With PBEsol ΔSCF on r2SCAN+rVV10 geometries, we obtain for a surface Co atom (bonded to 9 Co, and to 2 C and Ru of the adsorbate; 0.1 Å above the adsorbate-free surface's top heavy atom) beside intact adsorbed (benzene)(1,3-cyclohexadiene)ruthenium on bare (0001)-oriented cobalt surface (1.19 nm⁻² coverage) (remark: its lab check passed, but had no case like this; partly dissociated, with a bond stretched by over 18%; its calibration, in a metal, may not carry over; about the mean of a spin-split line) a Co 2p3/2 binding energy (referenced to the Fermi level, calibrated to one measured line) of 778.42 eV.